First-principles data

BeZn2STe2 (space group No. 186), (11-20) plane strained biaxially by +3% by DFT-PBEsol => lowest optical phonon at the zone centre (negative if imaginary) 29.17 cm⁻¹
InAlS3 (space group No. 161) by HLE17 => hole mass (harmonic mean over directions) 0.848 m_e
Ba2Sr2ZnCd (space group No. 38) by HSE12s => calculated band gap 0.0 eV
Y2Pd4SnSi3 (space group No. 38) by optB88-vdW => volume 19 Å³ per atom